Relaxed structures from a DFT study of the aqueous cleavage of the Hf-O bond of HfF3-OHf(OH)3 (a cluster model of HfO2) by H2O2 (keeping its O-O bond); 3 further explicit waters

They can include metastable forms and fragments. Learned potentials proposed many of the starting structures.

The reactants' complex (3 F, 11 H, 2 Hf and 9 O atoms, singlet), relaxed in B3LYP-D4 in a continuum of water:
25
pbc="F F F"
O 0.142 -1.039 2.002
Hf 0.441 -1.56 0.039
O 0.584 -3.487 0.364
O 2.292 -1.355 -0.811
O 0.269 0.606 -0.315
Hf -1.224 2.063 0.049
F -2.907 2.937 0.653
F -1.182 2.884 -1.754
F 0.035 3.389 0.804
O 2.626 1.773 -1.194
O 3.399 0.759 -1.866
O -2.569 0.478 -0.752
O -1.323 1.054 2.033
O -1.23 -1.66 -1.148
H -0.776 0.193 2.124
H 0.67 -4.429 0.531
H 3.185 2.014 -0.433
H -2.128 -0.428 -0.94
H 2.868 -2.132 -0.852
H -3.436 0.313 -0.351
H 0.016 -1.726 2.671
H -2.167 0.929 2.493
H 3.002 -0.09 -1.482
H 1.112 1.017 -0.622
H -1.699 -2.502 -1.243

The products' complex (3 F, 11 H, 2 Hf and 9 O atoms, singlet), relaxed in B3LYP-D4 in a continuum of water:
25
pbc="F F F"
O 1.099 2.946 1.03
Hf -0.31 1.143 1.374
O 0.097 1.326 3.309
O -1.916 2.307 1.279
O -0.291 1.162 -0.875
Hf 0.212 -2.615 -2.082
F 0.301 -4.135 -0.78
F 1.444 -3.524 -3.353
F -1.176 -2.432 -3.523
O 1.619 -1.458 -1.079
O 0.969 -0.675 -2.18
O -1.528 -1.963 -0.839
O 1.624 0.102 0.945
O -1.184 -0.703 1.363
H 1.015 3.696 1.643
H 0.829 1.033 3.868
H 2.436 0.632 0.9
H -2.254 -1.511 -1.297
H -2.356 2.851 0.614
H -1.391 -1.476 0.053
H 1.13 3.326 0.137
H 1.642 -0.545 0.151
H 0.184 0.447 -1.427
H -1.115 1.388 -1.333
H -1.083 -1.32 2.102

An intermediate (3 F, 11 H, 2 Hf and 9 O atoms, singlet), relaxed in B3LYP-D4 in a continuum of water:
25
pbc="F F F"
O 0.688 2.859 0.375
Hf -0.554 1.109 1.248
O -0.408 1.872 3.069
O -2.186 2.123 0.677
O -0.122 0.297 -0.715
Hf 0.583 -1.606 -1.501
F 1.341 -3.322 -2.196
F 2.17 -1.453 -0.213
F 1.628 -0.505 -2.83
O -1.226 -2.487 -0.928
O -0.388 -2.564 0.276
O -0.791 -1.41 -3.314
O 1.588 0.358 1.576
O -1.347 -0.718 1.73
H 0.371 3.759 0.557
H 0.179 2.098 3.799
H 1.857 0.116 2.475
H -0.414 -1.245 -4.193
H -2.632 2.021 -0.175
H -1.568 -1.98 -3.436
H 1.642 2.865 0.561
H 1.902 -0.359 0.965
H -0.796 -1.859 0.914
H -0.005 1.003 -1.369
H -1.513 -0.972 2.649

An intermediate (3 F, 11 H, 2 Hf and 9 O atoms, singlet), relaxed in B3LYP-D4 in a continuum of water:
25
pbc="F F F"
O 1.319 -0.693 -0.998
Hf -0.685 0.181 -1.458
O -2.614 0.531 -1.735
O 0.019 1.6 -2.642
O -0.424 1.09 0.42
Hf 0.26 0.464 2.431
F 1.037 0.108 4.244
F -0.029 2.446 2.836
F -1.632 0.215 3.098
O 0.051 -1.571 1.853
O 1.396 -1.06 1.497
O 2.27 1.48 1.889
O -0.529 -1.308 -3.157
O -1.231 -1.691 -0.337
H 1.425 -0.893 0.016
H -3.435 0.109 -1.449
H -0.732 -0.997 -4.056
H -0.956 -2.176 -3.059
H 0.887 1.874 -2.963
H 2.479 2.319 2.329
H 3.087 0.956 1.884
H -0.65 2.034 0.426
H 1.601 -1.481 -1.486
H -0.738 -1.717 0.574
H -2.175 -1.818 -0.155

An intermediate (3 F, 11 H, 2 Hf and 9 O atoms, singlet), relaxed in B3LYP-D4 in a continuum of water:
25
pbc="F F F"
O -0.061 -3.133 -0.407
Hf 1.076 -1.137 -0.612
O 2.798 -2.034 -0.346
O 0.902 -1.394 -2.595
O -0.931 -0.254 -0.511
Hf -1.905 1.357 0.546
F -2.566 2.985 1.492
F -2.202 2.279 -1.246
F -3.634 0.403 0.629
O 0.109 3.498 -0.827
O 0.1 2.508 0.22
O -0.919 0.675 2.212
O 0.695 -1.222 1.608
O 1.766 0.803 -0.497
H -0.672 -3.373 -1.123
H 3.577 -2.497 -0.027
H 0.082 -0.477 1.944
H -0.636 1.24 2.945
H 0.145 -1.146 -3.142
H -0.713 3.265 -1.318
H -0.535 -3.303 0.424
H 1.478 -1.239 2.179
H 0.85 1.822 -0.076
H -1.488 -0.623 -1.216
H 2.683 0.994 -0.257
